{"formula": "CaAgMo2O8", "sg": "C2", "xc": "r²SCAN+U", "maximum magnetic moment on an individual atom [μB]": 0.41, "saturation magnetisation μ_0M_s [T]": 0.00, "energy by which FM order is favored over the best competing order [meV per magnetic atom]": -9}
{"formula": "YThCo10", "sg": "P6/mmm", "xc": "r²SCAN", "maximum magnetic moment on an individual atom [μB]": 1.84, "saturation magnetisation μ_0M_s [T]": 1.04, "absolute spin polarisation at the Fermi level [%]": 77}
{"formula": "cubic InIrNi₆", "sg": "No. 225", "xc": "r²SCAN", "maximum magnetic moment on an individual atom [μB]": 0.55, "saturation magnetisation μ_0M_s [T]": 0.41, "absolute spin polarisation at the Fermi level [%]": 30, "energy by which FM order is favored over the best competing order [meV per magnetic atom]": 19}
{"formula": "tetragonal AlScLu", "sg": "No. 99", "xc": "r²SCAN", "remark": "the magnetic order is undecided", "maximum magnetic moment on an individual atom [μB]": 0.25, "saturation magnetisation μ_0M_s [T]": 0.00, "absolute spin polarisation at the Fermi level [%]": 0.00, "energy by which FM order is favored over the best competing order [meV per magnetic atom]": -1}
{"formula": "monoclinic Nb₆LiO₁₂", "sg": "No. 14", "xc": "r²SCANh", "remark": "the magnetic order is undecided", "maximum magnetic moment on an individual atom [μB]": 0.17, "saturation magnetisation μ_0M_s [T]": 0.00}
{"formula": "tetragonal Be₆W₅O₂₄", "sg": "No. 81", "xc": "r²SCAN", "maximum magnetic moment on an individual atom [μB]": 0.31, "saturation magnetisation μ_0M_s [T]": 0.03}
{"formula": "tetragonal TiCu₅La₂Ba₄O₁₄", "sg": "No. 123", "xc": "r²SCAN", "maximum magnetic moment on an individual atom [μB]": 0.59, "saturation magnetisation μ_0M_s [T]": 0.00, "absolute spin polarisation at the Fermi level [%]": 0.00, "energy by which FM order is favored over the best competing order [meV per magnetic atom]": -47}
{"formula": "BaCa2Ru2O7", "sg": "Cmc21", "xc": "r²SCAN+rVV10", "remark": "the magnetic order is undecided", "maximum magnetic moment on an individual atom [μB]": 1.09, "saturation magnetisation μ_0M_s [T]": 0.31, "absolute spin polarisation at the Fermi level [%]": 100, "energy by which FM order is favored over the best competing order [meV per magnetic atom]": 0.0}
{"formula": "hexagonal SnCa₂₇C₂₇Se₈", "sg": "No. 187", "xc": "B3LYP", "remark": "the magnetic order is undecided", "maximum magnetic moment on an individual atom [μB]": 0.65, "saturation magnetisation μ_0M_s [T]": 0.02}
{"formula": "Mg3NiTi4N8", "sg": "P-4m2", "xc": "r²SCAN", "maximum magnetic moment on an individual atom [μB]": 1.36, "saturation magnetisation μ_0M_s [T]": 0.00, "energy by which FM order is favored over the best competing order [meV per magnetic atom]": -238}
{"formula": "infinite-layer FeBaO₂", "xc": "r²SCAN+U", "maximum magnetic moment on an individual atom [μB]": 3.40, "saturation magnetisation μ_0M_s [T]": 0.00, "energy by which FM order is favored over the best competing order [meV per magnetic atom]": -104}
{"formula": "orthorhombic ThGd₂SiO₄N₂", "sg": "No. 36", "xc": "HSE", "remark": "the magnetic order is undecided", "maximum magnetic moment on an individual atom [μB]": 6.87, "saturation magnetisation μ_0M_s [T]": 0.00, "energy by which FM order is favored over the best competing order [meV per magnetic atom]": 0.0}
{"formula": "tetragonal Np₇Ni₂O₁₆", "sg": "No. 141", "xc": "r²SCAN+U", "maximum magnetic moment on an individual atom [μB]": 2.70, "saturation magnetisation μ_0M_s [T]": 0.76, "energy by which FM order is favored over the best competing order [meV per magnetic atom]": 4}
{"formula": "tetragonal Co₄Fe₃Ge", "sg": "No. 123", "xc": "r²SCAN", "maximum magnetic moment on an individual atom [μB]": 3.15, "saturation magnetisation μ_0M_s [T]": 1.99, "absolute spin polarisation at the Fermi level [%]": 28, "energy by which FM order is favored over the best competing order [meV per magnetic atom]": 191}
{"formula": "trigonal Fe₄Sb₂O₉", "sg": "No. 150", "xc": "r²SCAN+U", "maximum magnetic moment on an individual atom [μB]": 3.96, "saturation magnetisation μ_0M_s [T]": 0.00, "energy by which FM order is favored over the best competing order [meV per magnetic atom]": -121}
{"formula": "monoclinic IrMnTe₄", "sg": "No. 10", "xc": "r²SCAN", "remark": "the magnetic order is undecided", "maximum magnetic moment on an individual atom [μB]": 4.03, "saturation magnetisation μ_0M_s [T]": 0.28, "absolute spin polarisation at the Fermi level [%]": 9, "energy by which FM order is favored over the best competing order [meV per magnetic atom]": 1}